formula & symmetry & theory & result \\
\hline
R-phase TiNi & P-3, No. 147 & DFT (r2SCAN) & maximum local magnetic moment 0.33 μB; magnitude of the spin polarisation P at the Fermi energy 28 % \\
KNaPtAs2 & P21/c, No. 14 & PET-MAD, harmonic, on a structure that the potential relaxed and DFT didn't & lowest Γ-point optical phonon frequency from a machine-learned potential (negative if imaginary) 32 cm-1; MLIP highest zone-center phonon frequency without the non-analytical correction 241 cm-1; lowest phonon frequency at cell-doubling wavevectors from a machine-learning potential (negative if imaginary) 20 cm-1; imaginary soft-mode frequency from an ML potential (most negative value, 0 if none) 0 cm-1; upper limit of the phonon spectrum predicted by an ML potential 241 cm-1; average phonon frequency from a machine-learning interatomic potential 142 cm-1 \\